Calculated properties

Formula & Symmetry & Case & Theory & Remark & Result \\
\hline
SnGaZnSb$_3$ & Imm2, No. 44 & - & rev-vdW-DF2 & - & near-Fermi-level density of states (DOS, window half-width ≈ 0.2 eV) 0.054 states/eV per atom \\
Zn$_2$HfSc & P4/mmm, No. 123 & neutral antisite Zn on the Hf sublattice, 32 atoms per supercell, pure elements as reference & r2SCAN+SOC & doubtful: it includes the strain energy of another functional's geometry & E$_{form}$ 0.6 eV \\
Ni$_5$Ti & Cmmm, No. 65 & - & LDA & - & near-Fermi-level density of states (DOS, window half-width ≈ 0.2 eV) 1.048 states/eV per atom \\
LaYAgZn & F-43m & - & r2SCAN & - & near-Fermi-level density of states (DOS, window half-width ≈ 0.2 eV) 0.800 states/eV per atom; average band velocity magnitude at E$_F$ 3.740 10⁵ m/s \\
Ru$_2$GeSi & Fm-3m, No. 225 & (110) slab, 6.3 Å thick film & HSEsol & - & work function 4.9 eV \\
ScAg2Al3 & P6/mmm & - & PBEsol & - & near-Fermi-level density of states (DOS, window half-width ≈ 0.4 eV) 0.325 states/eV per atom \\
AgCuSc$_2$O$_4$ & P2/m, No. 10 & - & LDA & - & calculated energy gap 2.1 eV \\
Ti$_2$WSi$_2$C$_5$ & R3m, No. 160 & substitutional N impurity at the C site (site 3 of 5), on 1 of 20 sublattice sites & r2SCAN & - & near-Fermi-level density of states (DOS, window half-width ≈ 0.4 eV) 0.278 states/eV per atom \\
AlGa$_2$ScO$_6$ & C2/c, No. 15 & substitutional F impurity at the O site (next to 1 Al, 1 Ga and 2 Sc), 8.33% F substitution & r2SCAN & - & calculated maximum gap around the Fermi energy 3.458 eV; calculated E$_{gap}$ (HOMO-LUMO) 0.000 eV \\
Cu$_8$Ge & I4/mmm, No. 139 & (100) slab, 11.4 Å thick film & r2SCAN+SOC & doubtful: it includes the strain energy of another functional's geometry & γ$_{surf}$ 1.6 J m-2 \\
Zr$_8$C$_5$N$_3$ & R-3m, No. 166 & - & r2SCAN+SOC & - & formation energy from the elements -1.4 eV atom⁻¹ \\
ReLaK$_2$N$_4$ & I-4, No. 82 & - & PBEsol & - & minimum optical phonon frequency ω$_{min}$ at the Γ point (imaginary modes negative) 22.92 cm⁻¹ \\